TaWS4 [P-3m1], N substituting for S (site 4 of 4), 1 in 24 by rev-vdW-DF2 => substitution energy 1.28 eV
Ga2SbP [P-4m2], As-on-P substitution, 1 in 8 by PET-MAD-S 1.6+D3(BJ) (machine-learned potential) => substitution energy -0.05 eV
Y3Sc2Al2N7 [R3m], O-on-N substitution (site 2 of 7), 1 in 21 by PBEsol (remark: doubtful: it includes the strain energy of another functional's geometry) => substitution energy -2.76 eV
Pd2Ge [P31m], Ga substituting for Ge (site 1 of 2), 1 in 9 by PET-MAD-S 1.6 (machine-learned potential) => substitution energy -0.34 eV